Simulation summary

In the lab, KBr (NaCl structure, Fm-3m) shows a band gap of 7.5 eV (approximate value). When KBr (R3m) is calculated with evGW@r2SCAN, the calculated bandgap is 7.55 eV.

When Pd₂CoNiGe₂ (P4̄m2) is calculated with DFT-HSE06, the calculated bandgap is 0.00 eV.

We ran HSE12s on Cd2Ga8P8SeS (Pm) and found that its calculated bandgap is 2.30 eV.

When Sc₄PS₄(110) surface (I4/m) (11.5 Å film) is calculated with DFT-HSE06, the calculated bandgap is 0.00 eV.